Formula  Theory  Valence band lineup (film measured from the substrate) [eV]  Conduction band lineup (film measured from the substrate) [eV]
Ia-3 Sc2O3(100)/P4/mmm K2PdCl4(001) heterostructure  r2SCAN+rVV10 with HSE06 band edges  0.37  3.01
Ia-3d Y3Al5O12(100)/Ibam SiSe2(010) heterostructure  r2SCAN+rVV10 with HSE06 band edges  -1.02  2.57